Q: What does DD-RSH-CAM with spin-orbit coupling give for KGaTe2 in No. 140?
A: The theoretical bandgap difference (lowest direct − fundamental, DD-RSH-CAM) is 0.41 eV.

Task: estimate the DD-RSH-CAM result for AlPO4 in I-43m.
Answer: theoretical bandgap difference (lowest direct − fundamental, DD-RSH-CAM) 0.00 eV

Q: What does DD-RSH-CAM give for K2Ca2NClF2 in No. 166?
A: The theoretical bandgap difference (lowest direct − fundamental, DD-RSH-CAM) is 0.00 eV.

Task: estimate the DD-RSH-CAM result for ScAlB2O6 in No. 15.
Answer: theoretical bandgap difference (lowest direct − fundamental, DD-RSH-CAM) 0.00 eV

Task: estimate the DD-RSH-CAM with spin-orbit coupling result for SrO2 in No. 1.
Answer: theoretical bandgap difference (lowest direct − fundamental, DD-RSH-CAM) 0.10 eV

Task: estimate the DD-RSH-CAM with spin-orbit coupling result for MgGa2SiP4 in No. 121.
Answer: theoretical bandgap difference (lowest direct − fundamental, DD-RSH-CAM) 0.00 eV

Q: What does DD-RSH-CAM give for pyrite-type SiN2?
A: The theoretical bandgap difference (lowest direct − fundamental, DD-RSH-CAM) is 0.65 eV.

Task: estimate the DD-RSH-CAM result for Al3B7O12N2 in P3m1.
Answer: theoretical bandgap difference (lowest direct − fundamental, DD-RSH-CAM) 0.00 eV

Q: What does DD-RSH-CAM with spin-orbit coupling give for MgGeO3 in No. 9?
A: The theoretical bandgap difference (lowest direct − fundamental, DD-RSH-CAM) is 0.00 eV.

Q: What does DD-RSH-CAM give for K2O in P42/mnm?
A: The theoretical bandgap difference (lowest direct − fundamental, DD-RSH-CAM) is 0.09 eV.

Q: What does DD-RSH-CAM with spin-orbit coupling give for Ga2SbP in I-42d?
A: The theoretical bandgap difference (lowest direct − fundamental, DD-RSH-CAM) is 0.06 eV.

Task: estimate the DD-RSH-CAM with spin-orbit coupling result for Li3HTeO5 in No. 2.
Answer: theoretical bandgap difference (lowest direct − fundamental, DD-RSH-CAM) 0.04 eV

Q: What does DD-RSH-CAM give for rocksalt MgS in No. 225?
A: The theoretical bandgap difference (lowest direct − fundamental, DD-RSH-CAM) is 0.97 eV.

Task: estimate the DD-RSH-CAM with spin-orbit coupling result for GeO2 in No. 12.
Answer: theoretical bandgap difference (lowest direct − fundamental, DD-RSH-CAM) 0.15 eV